C2 Cr4 Ge3 La2 Si1 (I4mm) was studied in DFT (r2SCAN) (remark: doubtful: the cells may be in different spin or electronic states, so their differences needn't come from the stated change), where its maximum phonon frequency at Γ (simulation cell) equals 586.0 cm⁻¹.
Ba1 O3 Sn1 (Imma) was studied in DFT (r2SCAN), where its maximum phonon frequency at Γ (simulation cell) equals 754.0 cm⁻¹.
S2 Te1 Y2 (Immm) was studied in hybrid DFT (HSE06), where its maximum phonon frequency at Γ (simulation cell) equals 317.9 cm⁻¹.
Within PET-OMAD-S (machine-learned potential), MgCd2STe2 (C2) is found to have a maximum phonon frequency at Γ (simulation cell) of 288.2 cm⁻¹.
In experiments on unstrained Mn1 Te1 (NiAs type, P63/mmc), the ordered moment is 5 μB (for Mn). Within hybrid DFT (HSE06), Mn1 Te1 (Cmc21) (-2.4% isotropic strain within the (100) plane) is found to have a maximum phonon frequency at Γ (simulation cell) of 194.6 cm⁻¹, a largest on-site spin moment of 4.598 μB, an energy relative to the unstrained structure of 5.968 meV atom⁻¹ and a mean in-plane stress (negative in compression) of -1.190 GPa.
Br1 Cl2 Li3 (Imm2) was studied in DFT-PBEsol, where its maximum phonon frequency at Γ (simulation cell) equals 378.9 cm⁻¹.
Br1 Cl4 I1 Rb2 Se1 (I4mm) was studied in DFT-PBEsol, where its maximum phonon frequency at Γ (simulation cell) equals 264.5 cm⁻¹.
Within PET-OMat-S (machine-learned potential), B1 Ga1 Ti1 (P-6m2) is found to have a maximum phonon frequency at Γ (simulation cell) of 647.1 cm⁻¹.
Mg1 Pd1 (R-3m) was studied in DFT-PBEsol, where its maximum phonon frequency at Γ (simulation cell) equals 281.2 cm⁻¹.
Within hybrid DFT (HSE06), spinel MgGa2O4 is found to have a maximum phonon frequency at Γ (simulation cell) of 709.0 cm⁻¹.
Within rVV10, Zn4S3Te (Pmm2) is found to have a maximum phonon frequency at Γ (simulation cell) of 284.0 cm⁻¹.
Within PET-OMat-S+D3(BJ) (machine-learned potential), Br1 H1 I1 K1 (P63mc) is found to have a maximum phonon frequency at Γ (simulation cell) of 1459 cm⁻¹ and a KHBr2–KHI2 mixing energy (P63/mmc endmembers as reference) of 1.973 meV atom⁻¹.